| Formula | Space group | Theory | Remark | Result | observed |
|---|---|---|---|---|---|
| bismuth orthoniobate | I4$_1$/a, #88 | HSE06 | - | net magnetization 0.0 μ_B/atom | - |
| NbTiS$_6$ | Pm, #6 | r2SCAN | the magnetic order is undecided | net magnetization 0.0 μ_B/atom | - |
| Pr3Ga5O12 | Pmc21 | r2SCAN | 4f moments left out | net magnetization 0.0 μ_B/atom | - |
| tantalum monophosphide | P$\bar{6}$m2, #187 | phonons alone in PBEsol, at 300 K | - | electron mean free path at 300 K 29.8 nm | - |
| Ga$_2$BaBr$_5$Cl | P2$_1$2$_1$2$_1$, #19 | r²SCAN+rVV10 | - | volume per atom 30 A^3/atom | - |
| Bi$_3$AgBa | I4mm, #107 | r2SCAN | - | crystal density 8.59 g/cm³; formation energy ΔE$_{cp}$ relative to the most competing phases 96 meV/atom; E$_{coh}$ 2.73 eV per atom; electronic DOS g(E$_F$) 0.37 per eV per atom | - |
| Sr3Si2N2 | P21/m | r2SCAN | - | spin polarization of the current (negative for minority spin) 0.0 %; smallest principal plasma frequency 0.44 eV; maximum plasma frequency over all directions 3.74 eV; resistivity scaling figure of merit ρ$_0$ × λ 49.6 10⁻¹⁶ Ω m²; (ρλ)_min (best transport axis) 17.5 10⁻¹⁶ Ω m²; Fermi velocity v$_F$ 4.98 10⁵ m/s | - |
| TaSn$_2$AlO$_6$ | R3m, #160 | HSE06 | - | ΔE$_f$ -2.2 eV per atom | - |
| Bi$_2$BaSb | P4$_2$/mmc, #131 | r2SCAN | - | crystal density 7.70 g/cm³; formation energy ΔE$_{cp}$ relative to the most competing phases 306 meV/atom; E$_{coh}$ 2.62 eV per atom; electronic DOS g(E$_F$) 0.76 per eV per atom | - |
| ZnLi$_2$Si | F$\bar{4}$3m, #216 | r2SCAN | - | ΔE$_f$ -0.3 eV per atom | - |
| Ba$_3$H$_2$Cl$_4$ | P2$_1$/m, #11 | r²SCAN+rVV10 | - | ΔE$_f$ -2.2 eV per atom | - |
| ZrBr4 | I4/mmm | r²SCAN+rVV10 | - | ΔE$_f$ -1.4 eV per atom | ZrBr4 (Pa-3): formation enthalpy = -760.7 kJ/mol (single crystal, 298.15 K, solution calorimetry) |